compound  symmetry  method  result
NiCuAs  F-43m  HSE06 hybrid DFT  density of states within about 0.2 eV of the Fermi energy 0.398 states/eV per atom; average electron speed at the Fermi level 9.414 10⁵ m/s
K2SrIn  P4/mmm  mBEEF  density of states within about 0.2 eV of the Fermi energy 1.056 states/eV per atom